Formula; Space group; Theory; Remark; Result
AgY2AsTe2; I-4m2; hybrid DFT (HSE06); without LO-TO splitting; top zone-centre optical mode 198 cm⁻¹
SrZnO2; R-3m; SevenNet-0 (machine-learned potential); -; "elastic stiffness c44 5.43 GPa; Hill-averaged Poisson ratio 0.371"